First-principles data

At the r2SCAN+rVV10 level, the reaction O-SiH2(SiH3)* + H2O → O-SiH2(OH)* + SiH4 (co-reactant's ligand exchange; following O-H* + Si3H8 → O-SiH2(SiH3)* + SiH4; the grafted Si is bonded to one O of the surface) on SiO₂(101) (α-cristobalite, 4.9 single silanols/nm²) (1.63 nm² cell) shows a slab HOMO energy vs. vacuum after reaction (any gas-phase product removed) of -7.93 eV, a slab ε_LUMO referenced to the vacuum level (after the step, any evolved gas removed) of -1.42 eV and a Δμ_z per cell (z outward, surface after the step minus surface before, any gaseous product removed) of 0.00 e Å.
According to DFT-HSE06, the Irᵢ defect in monoclinic HfO₂ (space group No. 14) (charge +2, spin 1/2, about Ci symmetry, nucleus: Hf with 7 O at 2.04 to 2.26 Å, 3.78 Å from the atom with the most spin, mean of 2 alike) (remark: hardly checked against measurements for such a metal; the isotropic part lacks core polarization) has an isotropic component of the ¹⁷⁷Hf hyperfine tensor of -1.78 MHz and an axial part (A∥ − A_iso)/2 of the ¹⁷⁷Hf hyperfine tensor of -0.08 MHz.